DFT results

At the DFT (r2SCAN) level, SiO2 (Ia-3) shows a calculated density of 2.64 g/cm3, a decomposition energy ΔEd (compound minus competing phases) of 21 meV/atom and a cohesive energy per atom of 6.45 eV atom⁻¹. In experiments on SiO2 (amorphous, fused quartz glass), the density is 2.2 g/cm³ (293 K). In experiments on SiO2 (quartz, P3121), the cohesive energy is 434 kcal/mol.
According to DFT (r2SCAN), the (10-10) surface of Ta2C (P-3m1) has a WF of 4.24 eV.